the gas-phase abstraction TiCpCl3 + H → TiCpCl2 + HCl was studied in PW6B95-D3(BJ)//ωB97X-D3(BJ) (remark: the same calculation in ωB97M-V missed its lab check on transition metals' reaction enthalpies), where its enthalpy change from reactants to products at 298 K equals -88.0 kJ mol⁻¹.